Calculated properties

| crystal | system | functional | remark | result |
|---|---|---|---|---|
| a-InGaZnO4 cooled at a rate of 3 × 10¹² K/s | O atom (neighbours Ga at 1.84 Å (which has 5 O), Zn at 2.01 Å (4 O), In at 2.13 Å (6 O), In at 2.30 Å (5 O); 3.32 Å from the defect) at an O vacancy holding one H (charge -1; as H on metal; the missing O was bonded to 2 In and 1 Ga; nearest metals Ga at 1.7 Å, In at 1.8 Å, In at 2.2 Å, Ga at 3.3 Å and Zn at 3.5 Å) | r2SCAN | such values missed their lab check; a learned potential made the glass; it may ionize in a larger cell; metals trap two of the electrons, and in HSE06 such forms are almost never as stable as charge +1 | ¹⁷O C_Q -2.96 MHz; asymmetry parameter η of the electric field gradient tensor 0.36 |
| amorphous 3:1:2 indium-gallium-zinc oxide | O atom (bonded to 2 In and 1 Ga; 3.29 Å from the defect) at an O vacancy (charge +2; the missing O was bonded to 1 In, 1 Ga and 2 Zn; nearest metals Zn at 2.6 Å, Zn at 2.9 Å, Ga at 3.1 Å, In at 3.1 Å and In at 3.4 Å) | r2SCAN | such values missed their lab check; a learned potential made the glass; includes a lasting rearrangement of the glass | ¹⁷O C_Q 4.87 MHz; asymmetry parameter η of the electric field gradient tensor 0.07 |
| amorphous 5:1:3 indium-gallium-zinc oxide | O atom (bonded to 2 In and 2 Zn; 3.45 Å from the defect) at interstitial H (charge -1; as H on metal; nearest metals Zn at 1.7 Å, In at 1.8 Å, Zn at 2.6 Å, Zn at 3.1 Å and Ga at 3.2 Å) | LAK on r²SCAN geometries | such values missed their lab check; a learned potential made the glass; usually not the lowest form at this charge | ¹⁷O C_Q 3.00 MHz |
| amorphous In-Ga-Zn oxide (In:Ga:Zn = 4:1:1) | O atom (bonded to 3 In at 2.14 to 2.19 Å), defect-free, quenched sample 4 | LAK on r²SCAN geometries | such values missed their lab check; a learned potential made the glass | ¹⁷O C_Q -1.63 MHz |
| amorphous 1:2:1 indium-gallium-zinc oxide | O atom (bonded to 1 In, 1 Ga and 1 Zn; 3.81 Å from the defect) at an O vacancy holding one H (charge +1; as H on metal; the missing O was bonded to 1 In and 2 Ga; nearest metals Ga at 1.8 Å, In at 1.9 Å, Ga at 2.2 Å, Ga at 3.6 Å and Ga at 3.7 Å) | HSE06 on r²SCAN geometries | such values missed their lab check; a learned potential made the glass; includes a lasting rearrangement of the glass | ¹⁷O C_Q 5.86 MHz |
| amorphous Ga2O3 | O atom (bonded to 3 Ga; 2.73 Å from the defect) at an O vacancy holding one H (charge -1; as H on metal; the missing O was bonded to 4 Ga; nearest metals Ga at 1.2 Å, Ga at 1.5 Å, Ga at 3.2 Å, Ga at 3.4 Å and Ga at 3.4 Å) | LAK on r²SCAN geometries | such values missed their lab check; a learned potential made the glass; metals trap two of the electrons, and in HSE06 such forms are almost never as stable as charge +1 | ¹⁷O C_Q 6.57 MHz |
| amorphous oxide of Ga and Zn in the atomic ratio 2:1 | O atom (bonded to 3 Ga; 2.58 Å from the defect) at an O vacancy holding two H (charge +2; as one H on metal and a hydroxyl; the missing O was bonded to 3 Ga; nearest metals Ga at 1.6 Å, Ga at 2.0 Å, Ga at 2.3 Å, Zn at 3.1 Å and Ga at 3.2 Å) | HSE06 on r²SCAN geometries | such values missed their lab check; a learned potential made the glass | ¹⁷O C_Q 5.86 MHz |
| amorphous In-Ga-Zn oxide (In:Ga:Zn = 1:3:6) | O atom (bonded to 1 Ga and 2 Zn; 3.02 Å from the defect) at an O vacancy holding one H (charge +1; as H on metal; the missing O was bonded to 2 Ga and 2 Zn; nearest metals Ga at 1.9 Å, Zn at 2.1 Å, Zn at 2.5 Å, Ga at 3.0 Å and Zn at 3.1 Å) | LAK on r²SCAN geometries | such values missed their lab check; a learned potential made the glass | ¹⁷O C_Q 5.21 MHz |
| amorphous oxide of In and Ga in the atomic ratio 1:5 | O atom (bonded to 3 Ga; 2.85 Å from the defect) at an O vacancy holding one H (charge +1; as H on metal; the missing O was bonded to 3 Ga; nearest metals Ga at 1.9 Å, Ga at 2.1 Å, Ga at 2.3 Å, In at 3.0 Å and Ga at 3.4 Å) | HSE06 on r²SCAN geometries | such values missed their lab check; a learned potential made the glass | ¹⁷O C_Q 4.91 MHz |
| amorphous In-Ga-Zn oxide (In:Ga:Zn = 2:1:1) | O atom (bonded to 2 In and 1 Zn; to 3 In and 1 Zn without the defect; 2.07 Å from the defect) at interstitial H (charge -1; as a hydroxyl; nearest metals In at 2.4 Å, In at 2.6 Å, Zn at 2.6 Å, In at 2.6 Å and In at 3.3 Å) | r2SCAN | such values missed their lab check; a learned potential made the glass; it may ionize in a larger cell; metals trap two of the electrons, and in HSE06 such forms are almost never as stable as charge +1 | ¹⁷O C_Q 2.64 MHz; asymmetry parameter η of the electric field gradient tensor 0.57 |
| amorphous oxide of In and Ga in the atomic ratio 1:1 | O atom (of a hydroxyl; neighbours In at 2.13 Å (which has 5 O), In at 2.26 Å (6 O), In at 2.56 Å (6 O); H at 0.979 Å; 0.98 Å from the defect) at interstitial H (charge -1; as a hydroxyl; nearest metals In at 2.7 Å, In at 2.7 Å, Ga at 2.9 Å, In at 3.0 Å and In at 3.0 Å) | HSE06 on r²SCAN geometries | such values missed their lab check; a learned potential made the glass; metals trap two of the electrons, and in HSE06 such forms are almost never as stable as charge +1 | ¹⁷O C_Q -5.27 MHz; asymmetry parameter η of the electric field gradient tensor 0.52 |
| amorphous 1:3:2 indium-gallium-zinc oxide | O atom (bonded to 3 Ga and 1 Zn; 2.85 Å from the defect) at interstitial H (charge -1; as H on metal; nearest metals Ga at 1.6 Å, Zn at 1.8 Å, Ga at 3.0 Å, Ga at 3.3 Å and Zn at 3.4 Å) | r2SCAN | such values missed their lab check; a learned potential made the glass; usually not the lowest form at this charge | ¹⁷O C_Q 1.73 MHz; asymmetry parameter η of the electric field gradient tensor 0.48 |
| amorphous 1:1:4 indium-gallium-zinc oxide | O atom (bonded to 1 In, 1 Ga and 1 Zn; to 2 Ga and 1 Zn without the defect; 2.05 Å from the defect) at an O vacancy holding one H (charge +1; as H on metal; the missing O was bonded to 1 In, 1 Ga and 1 Zn; nearest metals In at 1.8 Å, Zn at 2.5 Å, Ga at 2.6 Å, In at 3.2 Å and Zn at 3.4 Å) | HSE06 on r²SCAN geometries | such values missed their lab check; a learned potential made the glass | ¹⁷O C_Q -3.53 MHz |
| amorphous 2:3:1 indium-gallium-zinc oxide | O atom (bonded to 3 In; 3.46 Å from the defect) at interstitial H (charge +1; as a hydroxyl; nearest metals Ga at 2.4 Å, In at 2.6 Å, In at 2.9 Å, Zn at 3.0 Å and Ga at 3.1 Å) | LAK on r²SCAN geometries | such values missed their lab check; a learned potential made the glass; includes a lasting rearrangement of the glass; the sign means little, as η is near 1 | ¹⁷O C_Q 3.60 MHz |
| amorphous oxide of In and Ga in the atomic ratio 2:1 | O atom (bonded to 1 In and 2 Ga; 3.68 Å from the defect) at interstitial H (charge +1; as a hydroxyl; nearest metals Ga at 2.5 Å, Ga at 2.6 Å, Ga at 2.6 Å, In at 2.8 Å and In at 2.9 Å) | HSE06 on r²SCAN geometries | such values missed their lab check; a learned potential made the glass | ¹⁷O C_Q 4.39 MHz |
| amorphous 2:1:2 indium-gallium-zinc oxide | O atom (bonded to 2 In and 1 Zn; 3.10 Å from the defect) at interstitial H (charge -1; as a hydroxyl; nearest metals Zn at 2.3 Å, In at 2.5 Å, Zn at 2.5 Å, In at 2.6 Å and Ga at 2.7 Å) | LAK on r²SCAN geometries | such values missed their lab check; a learned potential made the glass; it may ionize in a larger cell; metals trap two of the electrons, and in HSE06 such forms are almost never as stable as charge +1; includes a lasting rearrangement of the glass | ¹⁷O C_Q 3.84 MHz |